Simulation summary

formula; case; functional; remark; result
asymmetric 40.5° grain boundary (5 -14 3)/(-5 -13 6) (Σ23) in fcc Au; -; r2SCAN + Landauer transport; "this method missed its lab check; a form of nearly equal energy has another resistance"; "areal resistance 0.257 fΩ m²; mean electron reflectivity seen from the (5 -14 3) grain 18.6 %; mean electron reflectivity seen from the (-5 -13 6) grain 18.1 %; conductance per area from the Landauer formula 0.7166 ×10¹⁵ S/m²"
amorphous SiO2 with 4.1 OH per nm²; "(ethylcyclopentadienyl)(pyrrolyl)ruthenium adsorbed on a full inhibitor layer of acetic acid (bound by AcOH + OH* → C2H3O2* + H2O; 3.4 per nm²), less one molecule per cell,, 1.45 nm² cell, gas at 10 Pa"; transition-state theory on HSE06-D3(BJ)//r2SCAN+rVV10; "not checked against measurements; one patch of a glass that a learned potential made; the slab has a lower form; with estimated vibrations"; log10 of the fractional coverage of physisorbed or chemisorbed intact molecules in equilibrium with the gas at 250 °C, not counting reactions -3.9
Gd-doped layered hexagonal GaN (50% of cation sites, layers held flat); zero external stress, random alloy modelled by one Ga24Gd24N48 SQS; r2SCAN+rVV10; -; "mean q_B(Ga) 1.57 e; mean q_B(Gd) 1.89 e; mean q_B(N) -1.73 e"
dissociative electron capture by gaseous BH(OH) to form the BH⁻ anion and neutral OH; -; ωB97M-V//ωB97X-D3(BJ); not checked against measurements; E_th (thermochemical, 0 K) 5.39 eV
gas-phase reaction As(OMe)3 + H2O → As(OH)(OMe)2 + MeOH; -; PBE0-D3(BJ); "not checked against measurements; the barrier from the reactants' complex may be much higher"; "enthalpy of activation at 298 K (one step, relative to separated reactants) 91.8 kJ mol⁻¹; ΔS‡ (298 K, 1 bar), one step, relative to separated reactants -163 J/(mol K)"
cyclic CH(CH2CH3)CH2CH2CH2CH2 adsorbed on the Ni(111) surface; -; rev-vdW-DF2; this method missed its lab check on binding energies; "harmonic-oscillator adsorption free energy at 10 Pa, 200 °C 0.47 eV; harmonic-oscillator adsorption free energy at 10 Pa, 300 °C 0.73 eV; harmonic-oscillator adsorption free energy at 10 Pa, 400 °C 0.98 eV"
vapor-phase ligand metathesis of NbBr5 with AlI3 giving NbBr4I and AlBrI2; -; ωB97X-D3(BJ); -; "bond length r(Nb–Br) (reactant 1, reacting bond) 2.45 Å; MBO of the reacting Nb–Br bond in reactant 1 1.16; Hirshfeld charge of Nb in the first reactant 0.61 e; separation between the Al and I atoms of the second reactant's reacting bond 2.43 Å; Al–I Mayer bond order in the second reactant (reacting bond) 1.29; net atomic charge of Al in the second reactant from Hirshfeld analysis 0.35 e"
bare wurtzite ZnO(10-10); "C atom (in C2H6N; bonded to 3 H and N; one of 4 alike) of the adsorbed product of the step Hf(NMe2)3* → Hf(NMe2)2* + NMe2* (earlier: Hf(NMe2)4 dissociates at its bond to NMe2), coverage 0.75 per nm²"; HSE06 ΔSCF on r2SCAN+rVV10 geometries; "not checked against measurements; the product may have lower forms"; C 1s XPS chemical shift vs. C bonded to 3 H and one N in gaseous tetrakis(dimethylamido)hafnium -0.31 eV